DFT results

HSE predicts that zinc on the gallium site in Ca2Cu3Ga2 [C2/m, #12] (1 of 8 replaced) has a DOS within ~0.4 eV of EF of 0.351 states/eV per atom.
DFT-LDA predicts that Ti3CoZn2 [P4/mmm, #123] has a DOS within ~0.2 eV of EF of 0.778 states/eV per atom.